At the CCSD(T)//PBE0-D3(BJ) level, the gas-phase reaction MoCl5 + SiH4 → MoHCl4 + SiH3Cl (remark: not checked against measurements) shows a ΔH‡ (298 K), one step, relative to separated reactants of 52.9 kJ/mol. At the CCSD(T)//ωB97X-D3(BJ) level, TiF4 + N2H4 → Ti(NH2NH)F3 + HF (gas-phase protonolysis) (remark: the same calculation in ωB97M-V missed its lab check on activation energies; the saddle lies below the separated products; its basis overbinds saddles with such heavy atoms, so the barrier is probably too low) shows a H(TS) − H(separated reactants) at 298 K on the singlet (S = 0) surface of 22.4 kJ/mol. At the r2SCAN-D4//PBE0-D3(BJ) level, the gas-phase reaction Sc(MeCp)3 → Sc(cyclo[C(CH2)CHCHCHCH])(MeCp) + MeCpH (MeCpH: 1-methylcyclopentadiene) (remark: the same calculation in ωB97M-V missed its lab check on main-group barriers; the saddle lies below the separated products; a bond opens before this saddle, over an unknown barrier) shows a ΔH‡(298 K), single step of 147.5 kJ/mol. According to PBE0-D3(BJ)//ωB97X-D3(BJ), the gas-phase reaction HfCpCl3 + Si(OCH3)(OSiH3)3 → Hf(OSi(OSiH3)3)CpCl2 + CH3Cl (second reactant: a molecular model of a methoxy group; surface modeled: silica) (remark: not checked against measurements) has a H(TS) − H(separated reactants) at 298 K on the singlet (S = 0) surface of 180.4 kJ/mol. According to CCSD(T)//ωB97X-D3(BJ), ScCl3 + SiH2I2 → ScCl2I + SiH2ClI (gas-phase ligand exchange) (remark: not checked against measurements; its basis overbinds saddles with such heavy atoms, so the barrier is probably too low) has a H(TS) − H(separated reactants) at 298 K on the singlet (S = 0) surface of 7.5 kJ/mol. According to PBE0-D3(BJ), the gas-phase reaction HfCl3(NMe2) → HfHCl3 + MeN=CH2 (remark: not checked against measurements; the saddle lies below the separated products) has a one-step activation enthalpy at 298 K of 192.2 kJ/mol and a S_TS − S_reactants at 298 K and 1 bar, single step of -8 J/(mol K). According to PBE0-D3(BJ)//ωB97X-D3(BJ), the gas-phase oxidative addition MoCp2 + H2O → MoHCp2(OH) (remark: the same calculation in ωB97M-V missed its lab check on activation energies) has a H(TS) − H(separated reactants) at 298 K on the singlet (S = 0) surface of 50.2 kJ/mol. According to PW6B95-D3(BJ)//ωB97X-D3(BJ), gas-phase H2O activation by Rh(CH2CHCH2)(CO)2 through oxidative addition to yield RhH(CH2CHCH2)(OH)(CO)2 (remark: the same calculation in ωB97M-V missed its lab check on activation energies) has a H(TS) − H(separated reactants) at 298 K on the singlet (S = 0) surface of 181.2 kJ/mol. According to PBE0-D3(BJ), the gas-phase reaction NiF2 + SiH4 → NiHF + SiH3F (remark: not checked against measurements; oxidative addition wasn't searched) has a ΔH‡ (298 K), one step, relative to separated reactants of -1.6 kJ/mol and a ΔS^‡ of the elementary step at 298 K and 1 bar, vs. separated reactants of -114 J/(mol K). According to PBE0-D3(BJ), the gas-phase reaction cyclo[C(CH3)CH2CH2CH2CH2CH] → cyclo[C(CH3)CHCH2CH2CHCH] + H2 (remark: the same calculation in ωB97M-V missed its lab check on main-group barriers) has a ΔH‡(298 K), single step of 248.5 kJ/mol and a transition-state entropy relative to reactants at 298 K and 1 bar, one step of -2 J/(mol K). At the r2SCAN-D4//PBE0-D3(BJ) level, the gas-phase reaction Zr(OiPr)4 + H2S → Zr(OiPr)3(SH) + iPrOH (remark: not checked against measurements; the saddle lies below the separated products; the barrier from the reactants' complex may be much higher) shows a ΔH‡ (298 K), one step, relative to separated reactants of -6.2 kJ/mol. At the PBE0-D3(BJ)//ωB97X-D3(BJ) level, the gas-phase reaction Si(OCH3)3(CH2CH2CH3) + cyclo[OSiH2OSiH2] → Si(OCH3)2(CH2CH2CH3)(OSiH2OSiH2OCH3) (second reactant: a molecular model of a siloxane ring of two Si; surface modeled: silica) (remark: not checked against measurements) shows a H(TS) − H(separated reactants) at 298 K on the singlet (S = 0) surface of -7.1 kJ/mol.